Computed values

Task: estimate the rev-vdW-DF2 result for the band of the O-H stretch of OH bonded to Hf (the 3rd highest in wavenumber of 3 such; one mode per cell) at the reacting site before the step Hf-O-H* + ZnEt2 → Hf-O-ZnEt* + C2H6 (earlier: HfCl4 binds at O-H and loses Cl as HCl, then H2O replaces the grafted group's Cl with OH, releasing HCl (three times)) on alpha-cristobalite SiO2 (101) surface carrying 4.9 × 10¹⁴ single silanols/cm² (cell covering 1.6 square nanometres).
Answer: mean length of the stretching bonds 0.973 Å